Simulation summary

r²SCAN run on CrTi₂Te₄ [C2/m] finished: largest atomic moment = 3.63 μB, magnetisation = 0.39 T, size of the spin polarisation at Fermi level = 100 %
GGA-PBE run on K₂CoCl₆ [Fm-3m] finished: largest atomic moment = 0.86 μB, magnetisation = 0.05 T, size of the spin polarisation at Fermi level = 95 %, lead of parallel spins over the best other order = 2 meV per magnetic atom
r2SCAN+U run on KNi₂O₄ [R-3m] finished: largest atomic moment = 1.65 μB, magnetisation = 0.00 T, lead of parallel spins over the best other order = -2 meV per magnetic atom
r²SCAN run on MnInCl3 [Pm-3m] finished: largest atomic moment = 4.37 μB, magnetisation = 0.00 T, lead of parallel spins over the best other order = -74 meV per magnetic atom